DFT results

[MACE-MPA-0 (machine-learned potential)] Sc2SiGeO7 in No. 8 (remark: doubtful: the cell and its end members may not have kept one structure): mixing energy relative to Sc2Si2O7 and Sc2Ge2O7 in the C2/m structure = 3.333 meV per atom